DFT results

crystal & space group & case & method & result & experiment \\
\hline
NiMnS2 & R-3m, rhombohedral & - & PET-OMat-S (machine-learned potential) & elastic tensor component C44 43.09 GPa; polycrystalline Poisson's ratio ν (Hill average) 0.292; v_L (polycrystal) 5.188 km/s; polycrystalline transverse sound velocity 2.814 km/s; Debye temperature from elastic wave velocities 383.1 K & - \\
wurtzite CdTe & P63mc & (11-20) surface, 4.7 Å film & DFT-PBEsol & conduction band minimum below the vacuum level 3.44 eV & CdTe (F-43m): electron affinity = 4.28 eV (p-type) \\